{"compound": "La4Zn2As2O4Te", "space_group": "I4/mmm, no. 139", "system": "temperature: 300", "method": "Boltzmann equation in PET-MAD, on a structure that the potential relaxed and DFT didn't", "ratio of coherences' conductivity κ_C to total lattice thermal conductivity at room temperature (Boltzmann equation, machine-learned force field) [%]": 2.90, "4ph share of the total scattering rate of heat-carrying phonons at room temperature (phonon BTE with an ML potential) [%]": 9.0, "phonon mean free path at 50% cumulative lattice thermal conductivity at room temperature (BTE, machine-learning potential) [nm]": 23.0, "lattice thermal conductivity κ_a at room temperature (Boltzmann transport, ML potential) [W/(m K)]": 8.54, "MLIP-based phonon thermal conductivity in the b direction at room temperature from Boltzmann transport theory [W/(m K)]": 8.54, "phonon thermal conductivity along the c axis at room temperature from the BTE with an ML potential [W/(m K)]": 2.60}